1. tetragonal ordered In0.5Al0.5Sb (P-4m2), (001) plane strained biaxially by -1.6%: DFT-PBEsol (remark: without LO-TO splitting) highest phonon wavenumber at q = 0 (without LO–TO splitting) 326 1/cm
2. chalcopyrite cadmium tin diarsenide (I-42d): DFT-PBEsol (remark: doubtful: two programs disagree under PBEsol) E_form -0.09 eV atom⁻¹; vs experiment: formation enthalpy -60.7 kJ/mol
3. Hf4RhIn (P4/mmm): DFT-PBEsol average DOS within approximately ±0.2 eV of the Fermi level 0.691 states/eV per atom, G_Hill 52.68 GPa, E_Hill 138.8 GPa, elastic stiffness constant C11 202.3 GPa, elastic stiffness constant C12 93.42 GPa, elastic stiffness constant C13 109.8 GPa
4. monoclinic W3TiN4 (Pm): DFT-r2SCAN mass per unit volume 11.87 g/cm^3, mean distance to the closest neighbouring atom 1.994 angstrom, unit cell dimension a 5.500 angstrom, b-axis lattice constant 3.040 angstrom, unit-cell edge length c 5.562 angstrom, β (conventional cell) 99.70 degrees
5. Ti2PtPd (P4/mmm): DFT-PBEsol bulk modulus K 197 GPa
6. BiSb7 (R3m): DFT-HSE06 atomic volume 31.9 A^3/atom
7. Al2SSe2 (Imm2): DFT-PBEsol static dielectric constant 8.7
8. tetragonal Fe5Ni (P4/mmm), uniaxial [001] strain of +1.5%: DFT-PBEsol (remark: not the ground state) net magnetic moment μ 2.03 μB per atom
9. cubic Pt7Zn (Fm-3m): GFN1-xTB (tight binding) bulk modulus K 176 GPa
10. MgIn2SiO6 (R-3): SevenNet-l3i5+D3(BJ) (machine-learned potential) E_form -2.15 eV atom⁻¹
11. CuAl7 (P-1), on the lattice of AgAl7: SCAN average DOS within approximately ±0.2 eV of the Fermi level 0.347 states/eV per atom
12. monoclinic InAl2GaBAs5 (Cm), (001) plane strained biaxially by +1%: DFT-HSE06 lowest zone-center optical phonon frequency (negative if imaginary) 57.90 1/cm
13. L12 Pt3Al, (001) plane strained biaxially by -3.6%: OFR2 average DOS within approximately ±0.2 eV of the Fermi level 0.647 states/eV per atom, mean carrier speed at the Fermi energy 3.924 10⁵ m/s, elastic strain energy 49.34 meV atom⁻¹, average in-plane stress (tensile positive) -16.04 GPa
14. orthorhombic BeCdSn2Sb2As2 (Fmm2): DFT (LDA) average DOS within approximately ±0.4 eV of the Fermi level 0.143 states/eV per atom
15. rhombohedral PbCrF6 (R-3), at the lattice parameters of CaCrF6: SevenNet-0 (machine-learned potential) lowest zone-center optical phonon frequency (negative if imaginary) 70.68 1/cm
16. tetragonal LaPtSi (I41md), (001) plane strained biaxially by -0.5%: r2SCAN+SOC average DOS within approximately ±0.2 eV of the Fermi level 0.581 states/eV per atom, elastic strain energy 0.553 meV atom⁻¹, average in-plane stress (tensile positive) -0.811 GPa